Calculated properties

* the gas-phase dissociation Y(iPr)Cl2⁺ → YCl2⁺ + iPr: ωB97M-V//ωB97X-D3(BJ) (remark: not checked against measurements) dissociation energy at 0 K 1.59 eV
* gas-phase dissociation CrO2(OH)(OtBu)⁻ → CrO2(OtBu) + OH⁻: ωB97M-V//ωB97X-D3(BJ) (remark: not checked against measurements; the double hybrid and the other functionals disagree) dissociation energy at 0 K 4.42 eV
* gas-phase dissociation MgCp(SiMe3)⁺ → Mg(SiMe3) + Cp⁺: ωB97M-V//ωB97X-D3(BJ) (remark: not checked against measurements) dissociation energy at 0 K 4.64 eV
* gas-phase dissociation WHEt5⁺ (rearranged) → WHEt4⁺ (rearranged) + C2H5: ωB97M-V//ωB97X-D3(BJ) (remark: not checked against measurements; a ground state's spin is unsure) dissociation energy at 0 K 2.24 eV
* gas-phase dissociation RhCp(NCMe)⁺ (rearranged) → Rh(NCMe) + Cp⁺, NCMe: acetonitrile: ωB97M-V//ωB97X-D3(BJ) (remark: not checked against measurements) dissociation energy at 0 K 5.79 eV
* gas-phase dissociation SeCl(NEt2)⁺ → Se(NEt2) + Cl⁺: ωB97M-V//ωB97X-D3(BJ) (remark: not checked against measurements; the ion is at best metastable) dissociation energy at 0 K 7.58 eV
* the gas-phase dissociation SbCl2(SMe)⁺ → SbCl2 + SMe⁺ (rearranged): ωB97M-V//ωB97X-D3(BJ) (remark: not checked against measurements) dissociation energy at 0 K 1.35 eV
* gas-phase dissociation YCl2(NHtBu)⁻ → YCl2⁻ + NHtBu: ωB97M-V//ωB97X-D3(BJ) (remark: not checked against measurements) dissociation energy at 0 K 3.48 eV
* gas-phase dissociation NbCl4(OSiMe3)⁻ → NbCl4⁻ + OSiMe3: ωB97M-V//ωB97X-D3(BJ) (remark: not checked against measurements) dissociation energy at 0 K 4.28 eV
* the gas-phase dissociation NbHEt4⁺ (rearranged) → NbHEt3 + C2H5⁺: ωB97M-V//ωB97X-D3(BJ) (remark: not checked against measurements) dissociation energy at 0 K 4.14 eV
* gas-phase dissociation GeCl3(hfac)⁻ → GeCl2(hfac) + Cl⁻, hfac: hexafluoroacetylacetonato: ωB97M-V//ωB97X-D3(BJ) (remark: not checked against measurements) dissociation energy at 0 K 2.19 eV
* gas-phase dissociation Co(C2Me2)(CO)2(NO)⁻ → Co(C2Me2)(CO)2 + NO⁻, C2Me2: 2-butyne: ωB97M-V//ωB97X-D3(BJ) (remark: not checked against measurements; spin-contaminated) dissociation energy at 0 K 1.62 eV